Simulation summary

When a hydroxyl's O at interstitial H (charge +1) in non-crystalline Ga-Zn oxide of metal composition Ga:Zn = 1:5 is calculated with HSE06 on r²SCAN geometries (remark: such values missed their lab check; a learned potential made the glass; some sites include a lasting rearrangement of the glass), the mean magnitude of the ¹⁷O quadrupolar coupling constant C_Q over 28 sites is 5.51 MHz, the minimum magnitude of the ¹⁷O quadrupolar coupling constant C_Q over 28 sites is 3.91 MHz, the highest absolute value of C_Q(¹⁷O) across 28 sites is 6.96 MHz, the 1σ dispersion in the magnitude of C_Q (e²qQ/h) for ¹⁷O over 28 sites is 1.00 MHz, the mean abs(C_Q) of ¹⁷O bonded to 1 Ga and 2 Zn (5 sites) is 5.43 MHz and the size of the quadrupole coupling C_Q of ¹⁷O, mean over the 19 sites where it's bonded to 3 Zn is 5.42 MHz.